Calculated properties

PBE predicts that In₄Ni₂Lu₅ (Pbam) has a largest local magnetic moment (spin contribution) of 0.000 Bohr magnetons.
PW91 gives Ge₂STe (Cm) (-1.5% biaxial strain in the (100) plane) an E_strain of 3.203 meV atom⁻¹ and an average in-plane normal stress (+ tensile, − compressive) of -1.333 GPa.
PBEsol gives GeSiC₂ (P3m1) (on the lattice of SnSiC2) an average nearest-neighbor distance of 2.012 Å and a ⟨d⟩ from the Ge site to its 4 NNs of 2.067 Å.
PBE gives a two-dimensional structure of GeSSe (+3% biaxial strain in its plane) a lowest optical-branch frequency at the BZ center (negative for an imaginary mode) of 125.9 cm⁻¹.